First-principles data

formula & system & theory & calculated direct gap E$_{g}$,dir [eV] \\
\hline
Bi$_{2}$Te$_{3}$ & freestanding sheet, double layer, interlayer rotation 180°, Te over a subsurface Te site & HSEsol & 0.969 \\
PtSSe & freestanding sheet, 180°-twisted bilayer, Se-on-Se stacking & rSCAN & 1.300 \\